Computed values

| compound | symmetry | case | functional | remark | surface energy per unit area [J/m²] | lab value |
|---|---|---|---|---|---|---|
| Si5O4N4 | Pca2_1 | (100) face | r2SCAN | - | 2.21 | - |
| Bi4O4Se3 | Amm2 | (213) face | r2SCAN+rVV10 | - | 0.58 | - |
| B5C2N5 | P-1 | (001) face | r2SCAN | - | 0.05 | - |
| Re3WZr2 | R-3m | (21-31) face | r2SCAN | - | 3.04 | - |
| Ga3O7P | R3m | (11-20) face | r2SCAN | - | 1.96 | - |
| Cd6ZnSb2Te4 | C2/c | (111) surface | r2SCAN+rVV10 | may be polar | 0.44 | - |
| ordered K0.125Na0.875 | Fm-3m | (311) face | r2SCAN | - | 0.20 | - |
| Hf6ZnN3 | P2_1/m | (100) face | r2SCAN | - | 1.76 | - |
| LaKO2 | R-3m | (0001) face | r2SCAN | may be polar | 1.60 | - |
| BaHgS2 | I4/mcm | (100) surface | r2SCAN+rVV10 | - | 0.52 | - |
| Li4MoO5 | P-1 | (010) surface | r2SCAN | may be polar | 0.95 | - |
| Ga2Ag4Mg5 | Pbam | (310) face | r2SCAN | - | 0.86 | - |
| Rb4AsBr3 | P2_1 | (101) face | r2SCAN+rVV10 | - | 0.19 | - |
| Hf8C2O | C2/m | (001) face | r2SCAN | - | 1.81 | - |
| Ga2Ti3N2 | R-3m | (0001) face | r2SCAN | - | 1.05 | - |
| Re7W | Fm-3m | (331) face | r2SCAN | - | 3.22 | - |
| Au | - | (111) face | r2SCAN | - | 0.87 | Au (Fm-3m): mean surface energy 1.41 J/m² (at melting point, in vacuum, zero creep) |
| ScAuSe2 | R-3m | (01-18) face | r2SCAN+rVV10 | - | 0.57 | - |
| Cd2V2C | P-3m1 | (0001) face | r2SCAN | - | 0.27 | - |
| RhAsSe | P2_13 | (210) face | r2SCAN+rVV10 | - | 1.69 | - |
| RhMnGe | Pnma | (112) face | r2SCAN | - | 1.46 | - |
| Au2Gd4O9 | Pbcn | (010) face | r2SCAN | - | 1.18 | - |
| AlCo3Nb2 | P6_3/mmc | (10-12) face | r2SCAN | - | 2.59 | - |
| TaW2B3 | Cmcm | (131) surface | r2SCAN | - | 2.61 | - |